Simulation summary

compound; space group; method; remark; magnetization M [μB per atom]
SrPbCu4O4; P2/c; r2SCAN+U; -; 0.00
YTh3Si8; P-4m2; DFT (PBEsol); -; 0.00
PdPt2S3; Pmmm; r2SCAN meta-GGA; -; 0.00
TiTaVO6; P-42_1m; r2SCAN meta-GGA; the magnetic order is undecided; 0.22
Na2CaPd2; Pnma; r2SCAN meta-GGA; -; 0.00
CaAl3(NO2)F12; C2/m; r2SCAN+rVV10; -; 0.00
ZnBeO2; I-42d; HSE06 hybrid DFT; -; 0.00
Cu6TiWTe8; F-43m; r2SCAN meta-GGA; -; 0.00
LaBeB3O7; Pc; r2SCAN+rVV10; -; 0.00
Sc6Fe16Ga7; Fm-3m; r2SCAN meta-GGA; -; 1.34
Ba2Bi3; I-43d; r2SCAN meta-GGA; -; 0.00
Li3Sb; Fm-3m; r2SCAN meta-GGA; -; 0.00
WTe2 (tungsten ditelluride); Pnma; r2SCAN+rVV10; -; 0.00
Ti2BS; P6_3/mmc; r2SCAN meta-GGA; -; 0.00
IrPSe; P2_13; HSE06 hybrid DFT; -; 0.00
Cs4SeCl2; Cmmm; r2SCAN meta-GGA; -; 0.00
Sc3BC3; Cmcm; r2SCAN meta-GGA; -; 0.00
SiB4As3; P-43m; r2SCAN+rVV10; -; 0.00
RbBaInMoO6; F-43m; r2SCANh; -; 0.00
Zr2TiAu4; I4mm; r2SCAN meta-GGA; -; 0.04
YSiHBrF3; Cmcm; r2SCAN meta-GGA; -; 0.00
K3Na3MgMn12Ga4As12Te4; P-3m1; r2SCAN meta-GGA; -; 0.00
Na2Cd3SnO6; P3_112; HSE06 hybrid DFT; -; 0.00
Ag2Hg2GeO4; I222; HSEsol; -; 0.00
CaZr2NbIn2; P4/mmm; DFT (PBEsol); -; 0.00
Cs2InSb2; Cmcm; r2SCAN+rVV10; -; 0.00
TaWB2; Imma; r2SCAN meta-GGA; -; 0.00
CdIn2GeN4; Cmc2_1; r2SCAN meta-GGA; -; 0.00
Cs2Hf3O6(O2); Immm; r2SCAN0; -; 0.00
NdZn2Ge2; I4/mmm; r2SCAN meta-GGA; 4f moments left out; 0.00
Ca2PdSi; P2_1/m; r2SCAN meta-GGA; -; 0.00
paraelectric lithium tantalate; -; r2SCANh; -; 0.00